DFT results

At the r2SCAN+rVV10 with HSE06 band edges level, a film of hexagonal Cd(10-10) on cubic ZnSe(110) (remark: this method failed a lab check: a barrier's change between two metals on one substrate) shows an electron injection barrier of 0.831 eV and a hole injection barrier of 1.51 eV.
According to r2SCAN+rVV10, the tetragonal BaNb4O6(001)/rhombohedral CuGaO2(01-12) interface has a shortest nearest-neighbour distance across the interface of 2.10 Å and an interfacial dipole shift of -0.953 eV.